Calculated properties

- H-transfer step from adsorbed CH₂NH₂ to the Mo(321) surface, CH₂NH₂* → CH₂NH* + H*: rev-vdW-DF2 d(N–H) at the transition state for the bond being cleaved 1.34 Å, ν‡ (magnitude of the imaginary frequency, fixed slab) 1272 cm⁻¹, net Bader charge of the adsorbate at the transition state -0.73 e, ZPE correction to the forward barrier -0.23 eV